Calculated properties

| Crystal | Space group | Case | Theory | Remark | Result |
|---|---|---|---|---|---|
| Cs3AuIBr | Imm2 | - | AM05 | doubtful: it includes the strain energy of another functional's geometry | enthalpy of mixing ΔH_mix from the Immm end members Cs3AuI2 and Cs3AuBr2 3.359 meV atom⁻¹ |
| InGa3Sb4 | Cm | - | PET-OMat-S (machine-learned potential) | - | G_Hill 24.10 GPa; aggregate Young's modulus Y (VRH) 60.52 GPa; polycrystalline Poisson's ratio ν (Hill average) 0.256; calculated Vickers hardness (empirical relation) 3.639 GPa; aggregate compressional wave velocity VP 3.712 km s⁻¹; vt (polycrystal) 2.127 km s⁻¹ |
| LuMo2Si2 | I4/mmm | - | OFR2 | - | density of states within about 0.2 eV of the Fermi energy 0.806 states/eV per atom |
| NiSnO2 | P63/mmc | - | MVS | not the ground state | net magnetization 0.47 μB/atom |
| Mg4CuGa | I422 | - | PET-OMat-S (machine-learned potential) | without LO-TO splitting | highest phonon wavenumber at q = 0 (without LO–TO splitting) 256 cm-1 |
| InCu3O2 | R-3m | - | DFT-PBEsol | - | basal-plane resistivity scaling figure of merit (ρ0λ) 73.68 10⁻¹⁶ Ω m²; (ρλ)_c 174.0 10⁻¹⁶ Ω m²; polycrystalline Poisson's ratio ν (Hill average) 0.419; aggregate compressional wave velocity VP 3.417 km s⁻¹; vt (polycrystal) 1.272 km s⁻¹; Debye temperature from elastic wave velocities 172.8 K |
| InPS3 | Immm | - | PET-OMAD-S (machine-learned potential) | without LO-TO splitting | highest phonon wavenumber at q = 0 (without LO–TO splitting) 624 cm-1 |
| TiBr2Cl | P1 | - | DFT-r2SCAN | doubtful: it includes the strain energy of another functional's geometry | E_form -1.69 eV per atom |
| Au4Al3 | I4/mmm | - | DFT (LDA) | - | calculated energy band gap 0.00 eV |
| NbCuZn2 | Cmmm | - | r2SCAN+SOC | - | density of states within about 0.4 eV of the Fermi energy 0.388 states/eV per atom |
| Mg3Y3CuSi2 | P-62m | - | DFT-PBEsol | doubtful | resistivity ρ at 300 K 59.7 μΩ-cm |
| gallium(III) arsenate | I-4 | - | DFT-r2SCAN | - | C13 22.08 GPa; C33 43.55 GPa; C44 16.30 GPa; polycrystalline Poisson's ratio ν (Hill average) 0.245; aggregate compressional wave velocity VP 3.575 km s⁻¹; vt (polycrystal) 2.077 km s⁻¹ |
| chalcopyrite cadmium germanium diarsenide | - | - | SOGGA | - | lowest q = 0 optical phonon frequency ν_opt (minus sign if imaginary) 39.61 cm-1 |
| WAg8 | I4/mmm | - | DFT (LDA) | - | density of states within about 0.2 eV of the Fermi energy 0.511 states/eV per atom |
| 1T-manganese(IV) oxide | P-3m1 | - | r2SCAN+rVV10 | - | lowest q = 0 optical phonon frequency ν_opt (minus sign if imaginary) 448.2 cm-1 |
| RhAg | P-3m1 | at the lattice parameters of RhPd | DFT-PBEsol | - | ab-plane electron-phonon resistivity at room temperature 8.178 μΩ-cm; phonon-limited electrical resistivity ρc at room temperature 9.974 μΩ-cm; electron-phonon coupling constant λ 0.231; electron MFP at room temperature 10.14 nm |
| In7N2P4As | R3m | - | PET-OMat-S (machine-learned potential) | - | C44 26.04 GPa; polycrystalline Poisson's ratio ν (Hill average) 0.299; calculated Vickers hardness (empirical relation) 4.465 GPa; aggregate compressional wave velocity VP 4.477 km s⁻¹; vt (polycrystal) 2.397 km s⁻¹; Debye temperature from elastic wave velocities 277.3 K |
| MgZn2Te3 | Cmc21 | - | PET-OMat-S+D3(BJ) (machine-learned potential) | - | volume per atom 29.8 A^3/atom |
| AgGaSiSe4 | I-4 | - | DFT-PBEsol | - | harmonic average of the effective mass of holes over crystal directions 0.963 m_0; G_Hill 21.14 GPa; aggregate Young's modulus Y (VRH) 53.47 GPa; C11 54.89 GPa; C12 23.12 GPa |
| CaSn2S3 | I4/mmm | - | PET-OMAD-S (machine-learned potential) | - | G_Hill 25.16 GPa; aggregate Young's modulus Y (VRH) 66.00 GPa; C11 96.98 GPa; C12 61.44 GPa; C13 17.16 GPa; C33 140.0 GPa |
| BaAgAl2 | R-3m | - | DFT-r2SCAN | - | resistivity ρ at 300 K 34.9 μΩ-cm |
| ScTlTe3 | Cmc21 | - | HSE06+D3(BJ) | - | E_form -0.74 eV per atom |
| ZrSi3C4 | Amm2 | - | DFT-r2SCAN | - | harmonic average of the effective mass of holes over crystal directions 1.263 m_0 |
| LaCuO | P4/nmm | at the lattice parameters of LaAuO | DFT-PBEsol | without LO-TO splitting | highest phonon wavenumber at q = 0 (without LO–TO splitting) 446 cm-1 |